| crystal | space group | system | functional | remark | E_bind (> 0 attractive, < 0 repulsive) [eV] |
|---|---|---|---|---|---|
| copper (Cu) | Fm-3m | W_Cu-O_i pair, 1.90 Å pair in a 108-site cell, 4 host atoms common to both first shells, O–Cu coordination number 5 | PBEsol on rescaled r2SCAN geometries | not checked against measurements | 0.695 |